amorphous Si$_3$N$_4$ with 4.3×10¹⁴ cm⁻² NH$_2$ and 4.3×10¹⁴ cm⁻² NH, reaction N-H* + HfCl4 → N-HfCl3* + HCl at a full inhibitor layer of HCOOH (bound by HCOOH + NH2* → CHO2* + NH3; 4.3 per nm²), 1.16 nm² cell
functional: optB88-vdW//r2SCAN+rVV10
remark: not checked against measurements; its edge-sharing tetrahedra may be unusually reactive; one patch of a glass that a learned potential made; the slab has a lower form
transition-state energy (relative to the separated reactants): 0.15 eV
activation barrier (from the adsorbed state): 1.72 eV
shift of the transition-state energy by the inhibitor (inhibited less uninhibited surface, each at its best site): 1.37 eV
reaction energy (from the separated reactants to the separated products): 0.09 eV

bare W(110) surface, reaction [C2H6N]* + Hf(OiPr)4 → OiPr* + [C2H6N]Hf(OiPr)3 (Hf(OiPr)4 = tetraisopropoxohafnium) at a full inhibitor layer of bis(dimethylamino)dimethylsilane (bound by SiMe2(NMe2)2 → SiC4H12N* + C2H6N*; 1.3 per nm²), 1.48 nm² cell
functional: rev-vdW-DF2//r2SCAN+rVV10
remark: not checked against measurements; from a constrained structure, not a true saddle
transition-state energy (relative to the separated reactants): 1.41 eV
activation barrier (from the adsorbed state): 2.23 eV

bare Ru(0001) surface, reaction Ru(dmbd)(CO)3 → Ru(dmbd)(CO)2* + CO* (Ru(dmbd)(CO)3 = tricarbonyl(2,3-dimethylbutadiene)ruthenium) at a full inhibitor layer of trimethoxy(propyl)silane (bound by Si(nPr)(OMe)3 → SiC6H15O3* + ½ H2; 1.9 per nm²), less one molecule per cell,, 1.57 nm² cell
functional: optB88-vdW//r2SCAN+rVV10
remark: not checked against measurements; from a constrained structure, not a true saddle
transition-state energy (relative to the separated reactants): -3.36 eV

clean TiN(100), reaction WF6 → WF5* + F* at a full inhibitor layer of acetylacetone (enol) (bound by Hacac → C5H7O2* + ½ H2; 3.4 per nm²), less one molecule per cell,, 1.78 nm² cell
functional: r2SCAN+rVV10
remark: not checked against measurements; the top may be a constrained point on the way into the layer
transition-state energy (relative to the separated reactants): -1.02 eV
shift of the transition-state energy by the inhibitor (inhibited less uninhibited surface, each at its best site): 2.10 eV

OH-terminated amorphous SiO$_2$ (4.1 OH nm⁻²), reaction O-H* + AlMe2(OiPr) → O-AlMe(OiPr)* + CH4 (AlMe2(OiPr) = isopropoxodimethylaluminium) at a full inhibitor layer of acetic acid (bound by AcOH + OH* → C2H3O2* + H2O; 3.4 per nm²), less one molecule per cell,, 1.45 nm² cell
functional: HSE06-D3(BJ)//r2SCAN+rVV10
remark: not checked against measurements; one patch of a glass that a learned potential made; the slab has a lower form
transition-state energy (relative to the separated reactants): -0.58 eV
activation barrier (from the adsorbed state): 0.81 eV
shift of the transition-state energy by the inhibitor (inhibited less uninhibited surface, each at its best site): 0.54 eV
reaction energy (from the separated reactants to the adsorbed products): -2.29 eV
reaction energy (from the separated reactants to the separated products): -2.52 eV

non-crystalline SiBCN with 8 atom % H (represented by Si$_{28}$B$_{24}$N$_{54}$C$_8$H$_{10}$), reaction B-N + H2O → B-OH + H-N of one molecule with one B-N bond, at one 1.49 Å bond picked as typical, with the attacked B bonded to 2 N and 1 C, and the leaving N to 1 B and 2 Si at angles of 104° and 129° to the bond
functional: r2SCAN+rVV10
remark: barely checked against measurements; the glass is a bond-switching model; this glass's gap and easiest reactions may be those of defects; probably about 0.2 eV too low, to judge by coupled cluster on molecules
transition-state energy (relative to the free gas and the empty glass): 0.95 eV
activation barrier (from the molecule's lowest state beside the bond): 1.68 eV

OH-terminated amorphous Al$_2$O$_3$ (7.2 OH nm⁻²), reaction Mo(CO)6 → Mo(CO)5* + CO at a full inhibitor layer of acetylacetone (enol) (bound by Hacac + OH* → C5H7O2* + H2O; 3.6 per nm²), less one molecule per cell,, 1.11 nm² cell
functional: rev-vdW-DF2//r2SCAN+rVV10
remark: not checked against measurements; one patch of a glass that a learned potential made; the slab has a lower form
transition-state energy (relative to the separated reactants): 1.45 eV
activation barrier (from the adsorbed state): 1.83 eV
reaction energy (from the separated reactants to the adsorbed products): 1.24 eV
reaction energy (from the separated reactants to the separated products): 1.01 eV

bare Cu(111) surface, reaction [C6H13S]* + Ru(EtCp)2 → EtCp* + [C6H13S]Ru(EtCp) (Ru(EtCp)2 = bis(ethylcyclopentadienyl)ruthenium) at a full inhibitor layer of hexanethiol (bound by HexSH → C6H13S* + ½ H2; 6.1 per nm²), 1.48 nm² cell
functional: rev-vdW-DF2//r2SCAN+rVV10
remark: not checked against measurements; a structure isn't fully relaxed; an inhibitor lifts off the surface, over an unknown barrier; from a constrained structure, not a true saddle; its electronic state is in doubt
transition-state energy (relative to the separated reactants): 6.36 eV
activation barrier (from the adsorbed state): 6.74 eV

hydroxylated monoclinic ZrO$_2$(-111) with 4.5 bridging OH nm⁻², reaction [C4H11O3P]* + Ru(tmm)(CO)3 → [C4H11O3P]Ru(tmm)(CO)2* + CO (Ru(tmm)(CO)3 = tricarbonyl(trimethylenemethane)ruthenium) at a full inhibitor layer of butylphosphonic acid (bound by BuPO3H2 + OH* → PC4H10O3* + H2O; 4.5 per nm²), less one molecule per cell,, 1.33 nm² cell
functional: rev-vdW-DF2//r2SCAN+rVV10
remark: not checked against measurements; from a constrained structure, not a true saddle; the reference layer relaxed to a lower form
transition-state energy (relative to the separated reactants): 1.99 eV
activation barrier (from the adsorbed state): 2.45 eV

OH-terminated amorphous HfO$_2$ (6.7 OH nm⁻²), reaction [C2H5O]* + HfCl4 → Cl* + [C2H5O]HfCl3 at a full inhibitor layer of ethanol (bound by EtOH + OH* → C2H5O* + H2O; 5.9 per nm²), 1.19 nm² cell
functional: ωB97M-V//r2SCAN+rVV10
remark: not checked against measurements; from a constrained structure, not a true saddle; one patch of a glass that a learned potential made; the top may be a constrained point on the way into the layer
transition-state energy (relative to the separated reactants): -0.22 eV

bare Mo(110) surface, reaction Mo(CO)6 → Mo(CO)5* + CO* at a full inhibitor layer of 1,2,4-triazole (bound by triazole → C2H3N3*; 2.6 per nm²), 1.54 nm² cell
functional: rev-vdW-DF2//r2SCAN+rVV10
remark: not checked against measurements; the inhibitors move aside, over an unknown barrier; the top may be a constrained point on the way into the layer
transition-state energy (relative to the separated reactants): -0.22 eV
shift of the transition-state energy by the inhibitor (inhibited less uninhibited surface, each at its best site): 4.40 eV

hydrogen-free silicon oxycarbide glass with 9 atomic percent carbon (simulated as Si$_{42}$C$_{10}$O$_{64}$), reaction Si-C + NH3 → Si-NH2 + H-C of one molecule with one Si-C bond, at one 1.96 Å bond picked for a low product, with the attacked Si bonded to 3 O and 1 C, and the leaving C to 4 Si at angles of 105°, 106° and 127° to the bond
functional: rev-vdW-DF2 on r2SCAN+rVV10 geometries
remark: barely checked against measurements; the glass is a bond-switching model; probably about 0.2 eV too low, to judge by coupled cluster on molecules; the highest of 3 saddles; a higher saddle may lie on the way
transition-state energy (relative to the free gas and the empty glass): 1.96 eV